{"formula": "interstitial H in amorphous Ga-Zn oxide (Ga:Zn = 5:1)", "case": "Fermi level at the conduction band minimum, against ½H2", "xc": "HISS", "remark": "a learned potential made the glass; not checked against measurements", "sample-to-sample standard deviation of E_form at the most favourable site, charge state +1 [eV]": 0.29, "inter-sample SD of ΔEf at the energetically preferred site in the -1 charge state (only the hydride included in the -1 state) [eV]": 0.21}
{"formula": "an O vacancy in amorphous InGaZnO4 of low density (5.53 g/cm³)", "case": "Fermi level at the conduction band minimum, against ½O2", "xc": "HISS", "remark": "a learned potential made the glass; not checked against measurements", "sample-to-sample standard deviation of E_form at the most favourable site, charge state +2 [eV]": 0.15, "sample-to-sample standard deviation of E_form at the most favourable site, charge state 0 [eV]": 0.18}
{"formula": "H_i defect in amorphous In-Ga-Zn oxide, cation ratio In:Ga:Zn = 3:1:1", "case": "EF at the CBM, referenced to ½H₂", "xc": "DD-PBE0", "remark": "a learned potential made the glass; not checked against measurements", "sample-to-sample standard deviation of E_form at the most favourable site, charge state +1 [eV]": 0.13, "inter-sample SD of ΔEf at the energetically preferred site in the -1 charge state (only the hydride included in the -1 state) [eV]": 0.14}
{"formula": "interstitial H in amorphous In-Ga-Zn oxide (In:Ga:Zn = 5:1:6)", "case": "Fermi level at the conduction band minimum, against ½H2", "xc": "HISS", "remark": "a learned potential made the glass; not checked against measurements", "sample-to-sample standard deviation of E_form at the most favourable site, charge state +1 [eV]": 0.17, "inter-sample SD of ΔEf at the energetically preferred site in the -1 charge state (only the hydride included in the -1 state) [eV]": 0.20}
{"formula": "H at an interstitial site in amorphous In-Zn oxide (In:Zn = 1:2 at. ratio)", "case": "EF at the CBM, referenced to ½H₂", "xc": "HISS", "remark": "a learned potential made the glass; not checked against measurements", "sample-to-sample standard deviation of E_form at the most favourable site, charge state +1 [eV]": 0.14, "inter-sample SD of ΔEf at the energetically preferred site in the -1 charge state (only the hydride included in the -1 state) [eV]": 0.14}
{"formula": "O-vacancy defect in a-In-Ga-Zn-O of metal composition In:Ga:Zn = 1:3:2 (atomic)", "case": "EF at the CBM, referenced to ½O₂", "xc": "HSE06 (relaxed in HSE06)", "remark": "a learned potential made the glass; not checked against measurements", "sample-to-sample standard deviation of E_form at the most favourable site, charge state +2 [eV]": 0.26, "sample-to-sample standard deviation of E_form at the most favourable site, charge state 0 [eV]": 0.23}
{"formula": "H at an interstitial site in amorphous Ga-Zn oxide (Ga:Zn = 1:5 at. ratio)", "case": "EF at the CBM, referenced to ½H₂", "xc": "r2SCAN", "remark": "a learned potential made the glass; not checked against measurements", "sample-to-sample standard deviation of E_form at the most favourable site, charge state +1 [eV]": 0.12, "inter-sample SD of ΔEf at the energetically preferred site in the -1 charge state (only the hydride included in the -1 state) [eV]": 0.28}
{"formula": "oxygen vacancy (V_O) in amorphous indium gallium oxide with In:Ga = 1:2", "case": "EF at the CBM, referenced to ½O₂", "xc": "HSE06 (relaxed in HSE06)", "remark": "a learned potential made the glass; not checked against measurements", "sample-to-sample standard deviation of E_form at the most favourable site, charge state +2 [eV]": 0.22, "sample-to-sample standard deviation of E_form at the most favourable site, charge state 0 [eV]": 0.17}
{"formula": "O-vacancy defect in a-In-Ga-Zn-O of metal composition In:Ga:Zn = 4:2:3 (atomic)", "case": "EF at the CBM, referenced to ½O₂", "xc": "DD-PBE0", "remark": "a learned potential made the glass; not checked against measurements", "sample-to-sample standard deviation of E_form at the most favourable site, charge state +2 [eV]": 0.12, "sample-to-sample standard deviation of E_form at the most favourable site, charge state 0 [eV]": 0.24}
{"formula": "O-site vacancy in the amorphous phase of Ga₂O₃", "case": "EF at the CBM, referenced to ½O₂", "xc": "HSE06", "remark": "a learned potential made the glass; not checked against measurements", "sample-to-sample standard deviation of E_form at the most favourable site, charge state +2 [eV]": 0.36, "sample-to-sample standard deviation of E_form at the most favourable site, charge state 0 [eV]": 0.14}
{"formula": "oxygen vacancy (V_O) in amorphous indium gallium oxide with In:Ga = 1:5", "case": "EF at the CBM, referenced to ½O₂", "xc": "HSE06", "remark": "a learned potential made the glass; not checked against measurements", "sample-to-sample standard deviation of E_form at the most favourable site, charge state +2 [eV]": 0.17, "sample-to-sample standard deviation of E_form at the most favourable site, charge state 0 [eV]": 0.20}
{"formula": "oxygen vacancy (V_O) in amorphous gallium zinc oxide with Ga:Zn = 1:1", "case": "EF at the CBM, referenced to ½O₂", "xc": "HISS", "remark": "a learned potential made the glass; not checked against measurements", "sample-to-sample standard deviation of E_form at the most favourable site, charge state +2 [eV]": 0.36, "sample-to-sample standard deviation of E_form at the most favourable site, charge state 0 [eV]": 0.13}